At the rev-vdW-DF2 level, a stack of two identically oriented WSe2 monolayers gliding from the AbA BcB to the AbA CaC arrangement (at -2% biaxial strain, sites lettered from the bottom, anions in capitals) (remark: not checked against measurements; sensitive to the choice of valence shells) shows an interlayer binding energy of 22.58 meV/Å², a sliding barrier of 14.91 meV per unit cell, a sliding barrier per area of 1.648 meV/Å² and a peak interlayer shear stress of 446 MPa.

According to r²SCAN+rVV10, 3L MoSe2 (AbA-BcB-CaC) (sites lettered from the bottom, anions in capitals) (remark: not checked against measurements) has an interlayer binding energy (per interface) of 21.55 meV/Å².

At the LDA level, a parallel bilayer of BN sliding from Ab Bc to Ab Ca stacking (at +1% biaxial strain, sites lettered from the bottom, anions in capitals) (remark: not checked against measurements; the LDA lacks long-range dispersion) shows an interlayer binding energy of 10.34 meV/Å².

According to LDA, a 5-layer stack of MoS2 in AbA BaB CbC BcB CbC stacking (sites lettered from the bottom, anions in capitals) (remark: not checked against measurements; the LDA lacks long-range dispersion) has an interlayer binding energy (per interface) of 12.80 meV/Å².

At the rev-vdW-DF2 level, a bilayer of WSSe (Se-W-S from the bottom) on WSSe (S-W-Se from the bottom) sliding from AbA BcB to AbA CaC stacking (sites lettered from the bottom, anions in capitals) (remark: not checked against measurements; sensitive to the choice of valence shells) shows an interlayer binding energy of 22.15 meV/Å², a sliding barrier of 14.41 meV per unit cell, a sliding barrier per area of 1.592 meV/Å² and a peak interlayer shear stress of 431 MPa.

At the r²SCAN+rVV10 level, a bilayer of H-MoSTe (S-Mo-Te from the bottom) on WSe2 sliding from AbA BaB to AbA CbC stacking (sites lettered from the bottom, anions in capitals, strained to a common lattice) (remark: not checked against measurements) shows an interlayer binding energy (in AbA BaB stacking) of 21.87 meV/Å², a sliding barrier (out of AbA BaB stacking) of 19.81 meV per unit cell, a sliding barrier per area (out of AbA BaB stacking) of 2.069 meV/Å², a sliding barrier (out of AbA CbC stacking) of 8.99 meV per unit cell and a peak interlayer shear stress (out of AbA BaB stacking) of 472 MPa.

At the rev-vdW-DF2 level, the GaSe monolayer supported on a polar α-In2Se3-like Ga2Se3 monolayer (1×1 on 1×1 cells, the polar layer strained to fit, the polar layer's dipole towards GaSe, which lies on its fourfold side) (remark: not checked against measurements) shows an interlayer binding energy of 15.94 meV/Å², an interlayer spacing between the facing atomic planes of 3.180 Å and an electrostatic potential step (vacuum above minus below) of 1.099 V.

At the LDA level, a stack of MoSe2, MoSe2 and WSe2 (bottom to top) in AbA BcB CbC stacking (sites lettered from the bottom, anions in capitals, strained to a common lattice) (remark: not checked against measurements; the LDA lacks long-range dispersion) shows an interlayer binding energy (per interface) of 13.32 meV/Å².

According to r²SCAN+rVV10, a 4-layer stack of H-MoTe2 in AbA BcB CbC BcB stacking (sites lettered from the bottom, anions in capitals) (remark: not checked against measurements) has an interlayer binding energy (per interface) of 22.34 meV/Å², an electrostatic potential step (vacuum above minus below) of -52.2 mV and an out-of-plane 2D polarization (positive upward) of -0.462 pC/m.

According to rev-vdW-DF2, a parallel bilayer of SnSe2 sliding from AbC AbC to AbC BcA stacking (sites lettered from the bottom, anions in capitals) (remark: not checked against measurements; sensitive to the choice of valence shells) has an interlayer binding energy (in AbC AbC stacking) of 18.82 meV/Å², a sliding barrier (out of AbC AbC stacking) of 41.88 meV per unit cell, a sliding barrier per area (out of AbC AbC stacking) of 3.282 meV/Å², a sliding barrier (out of AbC BcA stacking) of 4.86 meV per unit cell and a peak interlayer shear stress (out of AbC AbC stacking) of 570 MPa.

According to rev-vdW-DF2, monolayer GaSe-type AlS on a polar monolayer of CuInP2S6 (√3×√3 on 1×1 cells, rotated by 30°, the polar layer strained to fit, the polar layer's dipole away from GaSe-type AlS, which lies on its side without the Cu) (remark: not checked against measurements) has an interlayer binding energy of 16.47 meV/Å², an interlayer spacing between the facing atomic planes of 3.170 Å and an electrostatic potential step (vacuum above minus below) of -0.401 V.

According to LDA, 2L-HfS2 (antiparallel, AbC AcB → AbC BaC sliding) (at +2% biaxial strain, sites lettered from the bottom, anions in capitals) (remark: not checked against measurements; the LDA lacks long-range dispersion) has an interlayer binding energy of 9.97 meV/Å².

At the rev-vdW-DF2 level, a bilayer of α-In2Se3-type In2S3 (fourfold side down) on α-In2Se3-type In2S3 (fourfold side up) sliding from AcBbA BaAcB to AcBbA CbBaC stacking (sites lettered from the bottom, anions in capitals) (remark: not checked against measurements; a layer's own planes slip at some shifts, so it may keep its form only by symmetry; sensitive to the choice of valence shells) shows an interlayer binding energy (in AcBbA CbBaC stacking) of 15.73 meV/Å² and a peak interlayer shear stress (out of AcBbA CbBaC stacking) of 355 MPa.

According to optB86b-vdW, a stack of α-In2Se3-type Ga2Se3 (fourfold side down), α-In2Se3-type Ga2Se3 (fourfold side down) and α-In2Se3-type Ga2Se3 (fourfold side up) (bottom to top) in AbBcA BaAcB AcBbA stacking (sites lettered from the bottom, anions in capitals) (remark: not checked against measurements; rough, as the gap is nearly or fully closed) has an interlayer binding energy (per interface) of 20.43 meV/Å², an electrostatic potential step (vacuum above minus below) of -850.4 mV and an out-of-plane 2D polarization (positive upward) of -7.530 pC/m.

According to LDA, a bilayer of WSSe (S-W-Se from the bottom) on MoSe2 sliding from AbA BaB to AbA CbC stacking (sites lettered from the bottom, anions in capitals, strained to a common lattice) (remark: not checked against measurements; the LDA lacks long-range dispersion) has an interlayer binding energy (in AbA BaB stacking) of 13.16 meV/Å².

At the r²SCAN+rVV10 level, a 4-layer stack of InSe in AbbA BaaB AccA CaaC stacking (sites lettered from the bottom, anions in capitals) (remark: not checked against measurements) shows an interlayer binding energy (per interface) of 14.84 meV/Å², an electrostatic potential step (vacuum above minus below) of -0.7 mV and an out-of-plane 2D polarization (positive upward) of -0.006 pC/m.